Calculations on monoclinic ZrWMoN2 (Cc, monoclinic) with PBEsol yield a min. optical phonon freq. at Γ (imag. as negative) of 132.2 cm^-1.
With MACE-MPA-0 (machine-learned potential), we obtain for monoclinic Pd2Cu2Sn (C2/m, monoclinic) a min. optical phonon freq. at Γ (imag. as negative) of 88.38 cm^-1.
Calculations on NbZnGa (P4/nmm) with PET-OMAD-S (machine-learned potential) yield a min. optical phonon freq. at Γ (imag. as negative) of 69.29 cm^-1.
Calculations on orthorhombic Co2Pt6Ni (Fmmm, orthorhombic) with MACE-MPA-0 (machine-learned potential) yield a min. optical phonon freq. at Γ (imag. as negative) of 87.98 cm^-1.